Computed values

HSE06 hybrid DFT run on monoclinic Ga₅NPAs₃ [Cm] finished: heat of formation = -0.4 eV/atom
HSE06 hybrid DFT run on tetragonal KCoO₂ [P4/nmm], +2% biaxial strain parallel to (001), zero out-of-plane strain (remark: not the ground state) finished: mean nearest-neighbour (NN) spacing = 2.068 Å, min. O–1NN distance = 1.720 Å, maximum distance from O to its first-shell neighbors = 2.070 Å
GGA-PBEsol run on triclinic YSc₃S₈ [P1] finished: calculated band gap = 1.3 eV
GGA-PBEsol run on rhombohedral YTiN₂ [R3̄m] (remark: without LO-TO splitting) finished: ω_max(Γ) = 591 cm⁻¹